cubic Laves phase Ru$_{2}$Th
functional: DFT (LDA)
density ρ: 13.56 g/cc
electronic DOS g(E$_{F}$): 1.33 per eV per atom

Na2PdH3 (space group Pmmm)
functional: r2SCANh
density ρ: 2.97 g/cc
decomposition energy (negative if stable): 29 meV/atom

AuSBr (space group P2$_{1}$/c, no. 14)
functional: r2SCAN+D4
density ρ: 6.49 g/cc
decomposition energy (negative if stable): -5 meV/atom

GaOs$_{2}$Ta$_{2}$ (space group R$\bar{3}$m, no. 166)
functional: DFT (r2SCAN)
density ρ: 17.28 g/cc
cohesive energy: 7.24 eV atom⁻¹
electronic DOS g(E$_{F}$): 0.68 per eV per atom

Rb$_{2}$SiSeS$_{2}$ (space group C2/m, no. 12)
functional: r2SCAN+rVV10
density ρ: 3.10 g/cc
cohesive energy: 3.82 eV atom⁻¹

NiYO$_{3}$ (space group C2/m, no. 12)
functional: r2SCAN+U
density ρ: 6.14 g/cc
electronic DOS g(E$_{F}$): 0.02 per eV per atom

Zn$_{5}$Ba (space group Cmcm, no. 63)
functional: DFT (r2SCAN)
density ρ: 6.54 g/cc
decomposition energy (negative if stable): -40 meV/atom
cohesive energy: 1.83 eV atom⁻¹
electronic DOS g(E$_{F}$): 0.37 per eV per atom

Bi$_{2}$GdO$_{4}$Br (space group P4/mmm, no. 123)
functional: DFT (r2SCAN)
density ρ: 8.43 g/cc
decomposition energy (negative if stable): -79 meV/atom
cohesive energy: 4.79 eV atom⁻¹

Nb$_{7}$B$_{4}$C$_{4}$ (space group Immm, no. 71)
functional: DFT-PBE
density ρ: 7.48 g/cc
decomposition energy (negative if stable): -13 meV/atom
cohesive energy: 7.71 eV atom⁻¹
electronic DOS g(E$_{F}$): 0.21 per eV per atom

SmAg2Ge2 (space group I4/mmm)
functional: DFT (r2SCAN)
density ρ: 8.50 g/cc
decomposition energy (negative if stable): -3 meV/atom
electronic DOS g(E$_{F}$): 0.20 per eV per atom

NiCo$_{5}$ (space group P$\bar{3}$m1, no. 164)
functional: DFT (r2SCAN)
density ρ: 8.97 g/cc
decomposition energy (negative if stable): 29 meV/atom
cohesive energy: 4.70 eV atom⁻¹
electronic DOS g(E$_{F}$): 0.73 per eV per atom

Sn$_{4}$AuCs$_{5}$ (space group P4/n, no. 85)
functional: DFT (r2SCAN)
density ρ: 4.29 g/cc
decomposition energy (negative if stable): 74 meV/atom
cohesive energy: 2.32 eV atom⁻¹

TlNaCs$_{2}$Br$_{6}$ (space group Fm$\bar{3}$m, no. 225)
functional: r2SCAN+rVV10
density ρ: 4.65 g/cc
decomposition energy (negative if stable): 9 meV/atom
cohesive energy: 2.86 eV atom⁻¹

Ir$_{5}$La (space group P6/mmm, no. 191)
functional: DFT (r2SCAN)
density ρ: 17.11 g/cc
cohesive energy: 6.90 eV atom⁻¹
electronic DOS g(E$_{F}$): 1.24 per eV per atom

ZnOs$_{2}$Ti$_{6}$ (space group I4/mmm, no. 139)
functional: r2SCAN+rVV10
density ρ: 8.75 g/cc
decomposition energy (negative if stable): 40 meV/atom
cohesive energy: 5.78 eV atom⁻¹
electronic DOS g(E$_{F}$): 0.81 per eV per atom

Nd3GaN (space group Pm-3m)
functional: DFT-PBE
density ρ: 6.95 g/cc
decomposition energy (negative if stable): -23 meV/atom
electronic DOS g(E$_{F}$): 0.38 per eV per atom

V$_{3}$Fe$_{5}$O$_{12}$ (space group P2$_{1}$, no. 4)
functional: r2SCAN+U
density ρ: 4.86 g/cc

Zr$_{2}$BI (space group P6$_{3}$/mmc, no. 194), without spin polarization
functional: DFT (r2SCAN)
density ρ: 6.63 g/cc
cohesive energy: 5.45 eV atom⁻¹
electronic DOS g(E$_{F}$): 0.255 per eV per atom

Ca4Sb3 (space group I-43d)
functional: r2SCAN+rVV10
density ρ: 4.17 g/cc
decomposition energy (negative if stable): 26 meV/atom
cohesive energy: 3.65 eV atom⁻¹
electronic DOS g(E$_{F}$): 0.74 per eV per atom

SnUTe$_{4}$ (space group Imm2, no. 44)
functional: r2SCAN+rVV10
density ρ: 7.14 g/cc
decomposition energy (negative if stable): 31 meV/atom
cohesive energy: 3.85 eV atom⁻¹

CsRb2LiW2O8 (space group P-3m1)
functional: DFT (r2SCAN)
density ρ: 5.24 g/cc
cohesive energy: 5.37 eV atom⁻¹

Tc$_{3}$ScC (space group Pm$\bar{3}$m, no. 221)
functional: DFT (r2SCAN)
density ρ: 8.30 g/cc
decomposition energy (negative if stable): 212 meV/atom
cohesive energy: 6.20 eV atom⁻¹
electronic DOS g(E$_{F}$): 0.62 per eV per atom

Ta$_{4}$NiTe$_{4}$ (space group P4/m, no. 83)
functional: r2SCAN+rVV10
density ρ: 8.25 g/cc
decomposition energy (negative if stable): 18 meV/atom
cohesive energy: 5.73 eV atom⁻¹
electronic DOS g(E$_{F}$): 0.68 per eV per atom

CsZnAuS2 (space group Cmme)
functional: r2SCAN+rVV10
density ρ: 5.96 g/cc
cohesive energy: 3.43 eV atom⁻¹

cubic Laves phase Pt$_{2}$La
functional: DFT-PBE
density ρ: 14.45 g/cc
cohesive energy: 6.17 eV atom⁻¹
electronic DOS g(E$_{F}$): 0.31 per eV per atom

MoF3 (space group P-62c)
functional: DFT (r2SCAN)
density ρ: 4.54 g/cc
decomposition energy (negative if stable): 85 meV/atom
cohesive energy: 4.58 eV atom⁻¹
experiment: MoF3 (hexagonal, R-3c): density = 4.64 g/cm³ (298 K)

FeRbSe$_{2}$ (space group C2/c, no. 15)
functional: r2SCAN+rVV10
density ρ: 4.28 g/cc
decomposition energy (negative if stable): -57 meV/atom
cohesive energy: 3.72 eV atom⁻¹

Mo$_{2}$VTi (space group F$\bar{4}$3m, no. 216)
functional: DFT-PBE
density ρ: 7.91 g/cc
decomposition energy (negative if stable): 28 meV/atom
cohesive energy: 5.89 eV atom⁻¹
electronic DOS g(E$_{F}$): 1.32 per eV per atom

TaAgCs$_{2}$S$_{4}$ (space group F222, no. 22)
functional: r2SCAN+rVV10
density ρ: 4.49 g/cc
decomposition energy (negative if stable): 6 meV/atom
cohesive energy: 4.42 eV atom⁻¹

HfTi2Ni9 (space group P63/mmc)
functional: DFT-PBEsol
density ρ: 9.52 g/cc
electronic DOS g(E$_{F}$): 0.29 per eV per atom

Fe$_{2}$Ni$_{3}$LiO$_{8}$ (space group R$\bar{3}$m, no. 166)
functional: r2SCAN+U
density ρ: 5.17 g/cc
decomposition energy (negative if stable): 48 meV/atom

ordered Sr$_{0.5}$Ca$_{0.5}$Se$_{0.5}$S$_{0.5}$ (space group P4mm, no. 99)
functional: vdW-DF-cx
density ρ: 3.77 g/cc